Simulation summary

We ran DFT (PBEsol) on a PdYbZn(001) slab in Pnma, #62 (thickness t = 11.7 Å) (remark: doubtful: the average over energy may be far from the value at the Fermi level itself, and can even change the other way) and found that its density of electronic states g(E) within roughly 0.2 eV on either side of the Fermi level is 2.344 states/eV per atom.

When a Ge2NbTi2(100) slab in P4/mbm, #127 (thickness t = 13.6 Å) is calculated with DFT (PBEsol), the density of electronic states g(E) within roughly 0.2 eV on either side of the Fermi level is 0.790 states/eV per atom.

We ran r2SCAN meta-GGA on CaGePt in P-62m, #189 and found that its density of electronic states g(E) within roughly 0.2 eV on either side of the Fermi level is 0.375 states/eV per atom.

When the (101) surface of Hf5Co4Pd in P4/mmm (9.2 Å film) is calculated with PBEsol+SOC, the density of electronic states g(E) within roughly 0.2 eV on either side of the Fermi level is 1.056 states/eV per atom, the maximum atom-resolved spin moment is 0.814 μ_B and the magnitude of the largest atomic orbital magnetic moment is 0.053 μ_B.

When an Ag2AlY3(10-10) slab in P-3m1, #164 (thickness t = 4.4 Å) is calculated with r2SCAN meta-GGA, the density of electronic states g(E) within roughly 0.2 eV on either side of the Fermi level is 1.086 states/eV per atom.

We ran HSE06 hybrid DFT on a CN3Ti3V(11-20) slab in R3m, #160 (thickness t = 4.4 Å) and found that its density of electronic states g(E) within roughly 0.2 eV on either side of the Fermi level is 0.332 states/eV per atom.

We ran rVV10 on a nanosheet of HfS2Se2V in C2/m, #12 (1-layer-thick film) and found that its density of electronic states g(E) within roughly 0.2 eV on either side of the Fermi level is 0.435 states/eV per atom, its spin polarisation in the vicinity of the Fermi level is 84.19 % and its maximum atom-resolved spin moment is 1.160 μ_B.

We ran HSE03+SOC on an AsNiSb(010) slab in Pmn2_1, #31 (thickness t = 9.8 Å) and found that its density of electronic states g(E) within roughly 0.2 eV on either side of the Fermi level is 0.227 states/eV per atom.

When a Ga2HfNb2(100) slab in P4/mbm, #127 (thickness t = 7.0 Å) is calculated with HISS, the density of electronic states g(E) within roughly 0.2 eV on either side of the Fermi level is 0.809 states/eV per atom.

When a Hf2N4VZr(11-20) slab in R3m, #160 (thickness t = 7.9 Å) is calculated with DFT (PBEsol), the density of electronic states g(E) within roughly 0.2 eV on either side of the Fermi level is 0.551 states/eV per atom.

We ran r2SCAN meta-GGA on a (10-10)-oriented film of AlCCrTa (around 8 Å in thickness, indices relative to the ordered structure's axes, outermost Al exchanged for Ti) and found that its density of electronic states g(E) within roughly 0.2 eV on either side of the Fermi level is 0.550 states/eV per atom, its spin polarisation in the vicinity of the Fermi level is 27.56 % and its maximum atom-resolved spin moment is 3.025 μ_B.

When the (11-20) surface of Rh2Co3Ni in P3m1 (7.7 Å film) is calculated with HSE06 hybrid DFT, the density of electronic states g(E) within roughly 0.2 eV on either side of the Fermi level is 0.330 states/eV per atom, the spin polarisation in the vicinity of the Fermi level is -16.33 % and the maximum atom-resolved spin moment is 2.234 μ_B.

When an AlCuGa(100) slab in P4/nmm, #129 (thickness t = 10.2 Å) is calculated with r2SCAN+D3(BJ) (remark: doubtful), the density of electronic states g(E) within roughly 0.2 eV on either side of the Fermi level is 0.270 states/eV per atom.

We ran r2SCAN meta-GGA on the (100) surface of Sc3NiC4 in Immm (8.5 Å film) and found that its density of electronic states g(E) within roughly 0.2 eV on either side of the Fermi level is 0.414 states/eV per atom.

When FeHf3Mn2 in P4/mmm, #123 is calculated with r2SCAN meta-GGA, the density of electronic states g(E) within roughly 0.2 eV on either side of the Fermi level is 0.721 states/eV per atom, the spin polarisation in the vicinity of the Fermi level is -70.95 % and the maximum atom-resolved spin moment is 1.201 μ_B.

When a (100)-oriented film of Fe2Ni5Pt2 (ca. 12 Å thick, in the ordered crystal's own setting) is calculated with HISS, the density of electronic states g(E) within roughly 0.2 eV on either side of the Fermi level is 0.258 states/eV per atom, the spin polarisation in the vicinity of the Fermi level is -11.97 % and the maximum atom-resolved spin moment is 3.352 μ_B.

When CuPt2Ti in I4/mmm, #139 is calculated with TASK, the density of electronic states g(E) within roughly 0.2 eV on either side of the Fermi level is 0.404 states/eV per atom and the mean magnitude of the group velocity on the Fermi surface is 5.285 10⁵ m/s.

We ran DFT-LDA on a Co2Ga5La(100) slab in Immm, #71 (thickness t = 9.9 Å) and found that its density of electronic states g(E) within roughly 0.2 eV on either side of the Fermi level is 0.653 states/eV per atom.

We ran DFT (PBEsol) on Al5Cu2Ni3 in Cmmm, #65 and found that its density of electronic states g(E) within roughly 0.2 eV on either side of the Fermi level is 0.259 states/eV per atom.

When a GeSi3Ti2(110) slab in Pmm2, #25 (thickness t = 6.7 Å) is calculated with r2SCAN meta-GGA, the density of electronic states g(E) within roughly 0.2 eV on either side of the Fermi level is 0.546 states/eV per atom.

When AlMoTi2 in P4/mmm, #123 is calculated with r2SCAN meta-GGA, the density of electronic states g(E) within roughly 0.2 eV on either side of the Fermi level is 0.617 states/eV per atom and the mean magnitude of the group velocity on the Fermi surface is 3.804 10⁵ m/s.

We ran r2SCAN meta-GGA on AlCoHfIr in F-43m, #216 and found that its density of electronic states g(E) within roughly 0.2 eV on either side of the Fermi level is 0.245 states/eV per atom, its mean magnitude of the group velocity on the Fermi surface is 5.292 10⁵ m/s, its spin polarisation in the vicinity of the Fermi level is 99.94 % and its maximum atom-resolved spin moment is 1.260 μ_B.

When a SeTeY2(110) slab in P4mm, #99 (thickness t = 5.8 Å) is calculated with HSE06 hybrid DFT, the density of electronic states g(E) within roughly 0.2 eV on either side of the Fermi level is 0.401 states/eV per atom.

When the (110) surface of Ti3CN2 in Cmcm (8.0 Å film) is calculated with HISS, the density of electronic states g(E) within roughly 0.2 eV on either side of the Fermi level is 0.191 states/eV per atom.

We ran r2SCAN+rVV10 on the (11-20) surface of PtNiF2 in R-3m (8.4 Å film) and found that its density of electronic states g(E) within roughly 0.2 eV on either side of the Fermi level is 0.348 states/eV per atom, its spin polarisation in the vicinity of the Fermi level is -77.44 % and its maximum atom-resolved spin moment is 1.732 μ_B.

We ran HSE12 on the (101) surface of FeBi2 in I4/mcm (10.9 Å film) and found that its density of electronic states g(E) within roughly 0.2 eV on either side of the Fermi level is 0.277 states/eV per atom and its spin polarisation in the vicinity of the Fermi level is 25.74 %.

When AsAuTe in Cm, #8 is calculated with r2SCAN meta-GGA, the density of electronic states g(E) within roughly 0.2 eV on either side of the Fermi level is 0.283 states/eV per atom and the mean magnitude of the group velocity on the Fermi surface is 7.384 10⁵ m/s.

When an AlPd5Zn4(110) slab in P4/mmm, #123 (thickness t = 4.4 Å) is calculated with DFT (PBEsol), the density of electronic states g(E) within roughly 0.2 eV on either side of the Fermi level is 0.416 states/eV per atom.

When an AlBTa(100) slab in Cmcm, #63 (thickness t = 6.6 Å) is calculated with DFT (PBEsol), the density of electronic states g(E) within roughly 0.2 eV on either side of the Fermi level is 0.594 states/eV per atom.

When an Ag2Al2La(100) slab in P4/nmm, #129 (thickness t = 8.8 Å) is calculated with r2SCAN+D3(BJ)-ATM, the density of electronic states g(E) within roughly 0.2 eV on either side of the Fermi level is 0.545 states/eV per atom.

We ran HSE06 hybrid DFT on an Ir5MgSc6(001) slab in Immm, #71 (thickness t = 20.6 Å) and found that its density of electronic states g(E) within roughly 0.2 eV on either side of the Fermi level is 0.414 states/eV per atom.

When an Ag2Ca2Ge2La(11-20) slab in R-3m, #166 (thickness t = 11.4 Å) is calculated with r2SCAN meta-GGA, the density of electronic states g(E) within roughly 0.2 eV on either side of the Fermi level is 0.447 states/eV per atom.